compound & system & theory & remark & Co 2p3/2 BE (vs. EF, one-point calibration to experiment) [eV] \\
\hline
clean Co(0001) & surface Co atom (bonded to H and 9 Co; level with the adsorbate-free surface's top heavy atom; one of 2 alike) beside the adsorbed product of the step OMe* → H2C=O* + H* (earlier: OMe is adsorbed alone), at a coverage of 1.19/nm² & PBEsol ΔSCF on r²SCAN+rVV10 geometries & its calibration, in a metal, may not carry over; the product may have lower forms; about the mean of a spin-split line & 778.15 \\
clean CoSi2(111) surface with Si–Co–Si trilayer termination & surface Co atom (bonded to 7 Si, and to Si of the adsorbate; 0.5 Å below the adsorbate-free surface's top heavy atom) beside intact adsorbed SiH3, at a coverage of 0.91/nm² & PBEsol ΔSCF on r²SCAN+rVV10 geometries & its lab check passed, but had no case like this; its calibration, in a metal, may not carry over & 778.73 \\